Relaxed structures from a DFT study of the gas-phase abstraction HfI4 + SiCl3 → HfI3 + SiCl3I

They can include metastable forms and fragments. Learned potentials proposed many of the starting structures.

The reactants' complex (3 Cl, 1 Hf, 4 I and 1 Si atoms, doublet), relaxed in ωB97X-D3(BJ):
9
pbc="F F F"
Hf 0.721 0.844 1.049
I -1.102 -0.547 2.376
I -0.337 2.572 -0.657
I 1.965 2.311 2.874
I 2.588 -0.681 -0.048
Cl -2.685 -0.384 -1.076
Si -0.698 -0.819 -1.019
Cl -0.512 -2.806 -0.621
Cl 0.059 -0.489 -2.878
